First-principles data

HfO2 in Pca21, C on O's site next to Ti on Hf's site, charge +1, spin 1/2, on the O site with 3 Hf at a mean 2.10 Å, about C1 symmetry, nucleus: O with 1 C at 1.41 Å, 2 Hf at 2.18 to 2.42 Å and 1 Ti at 2.20 Å, 1.41 Å from the atom with the most spin by HSE (remark: this charge is never the stable one; the electron may be partly the host's own) -> a<sub>iso</sub>(¹⁷O) -9.07 MHz, A<sub>dip</sub>(¹⁷O) (A∥ = A<sub>iso</sub> + 2A_dip) -14.2 MHz, oxygen-17 quadrupole coupling constant (QCC) -6.53 MHz, EFG asymmetry (V<sub>xx</sub> − V<sub>yy</sub>)/V<sub>zz</sub> 0.30, net spin within the atom's Voronoi cell 0.087 electrons, s contribution to the site's PAW-sphere spin magnetisation 0.001 electrons